DFT results

According to r2SCAN, KInP2O7 in No. 14 has a hole mass (at 2° from c) of 2.9 m_e and a hole mass (along b) of 4.2 m_e.